DFT results

Ca2InCuP2 (space group P-6m2), on the lattice of Ca2AuCuP2 by r²SCAN -> average nearest-neighbor distance 2.599 angstrom, mean bond length between the In site and its 3 nearest neighbours 2.396 angstrom